Computed values

Mg2ZnCd3Se3Te3 [No. 8] / PET-MAD-S 1.6 (machine-learned potential) / B0: 42 GPa
15R-ZnS [No. 160], +4.5% biaxial (0001) strain at constant perpendicular cell length / r²SCAN+D4 (remark: doubtful: a label or description may not fit the structure that was computed) / calculated Eg^dir: 2.362 eV; vs lab value: unstrained ZnS (β, F-43m): band gap 3.6 eV (0 K)